DFT results

Within RPBE, diffusion of the N vacancy along the (11-21) twin boundary in WC-type TaN (remark: not checked against measurements) is found to have an E_seg relative to the same defect in bulk TaN (negative = bound) of -1.38 eV.